DFT results

Compound  System  Functional  Remark  Binding energy (positive if bound) relative to interstitial F 0.1 Å into the monolayer WSe2 (Fermi level at the VBM of monolayer WSe2) [eV]  Binding energy (positive if bound) relative to interstitial F 0.1 Å into the monolayer WSe2 (Fermi level at mid-gap of monolayer WSe2) [eV]  Binding energy (positive if bound) relative to interstitial F 0.1 Å into the monolayer WSe2 (Fermi level at the CBM of monolayer WSe2) [eV]
a Se vacancy with added F near the interface of h-BN on monolayer WSe2  1.6 Å into the monolayer WSe2 from interface 1  r2SCAN+rVV10  one site in one model; includes a wider rearrangement of the stack; not checked against measurements  2.97  1.59  0.69